DFT results

TiCo3Al2 (Cmmm)
functional: PBEsol
cell volume per atom: 11.7 Å3/atom

Ba4SbBiO (I4mm, tetragonal)
functional: r2SCAN
cell volume per atom: 37.4 Å3/atom